Sr2EuV2O8 [R-3m, No. 166] / r2SCAN / magnetic moment per atom: 0.5 Bohr magnetons per atom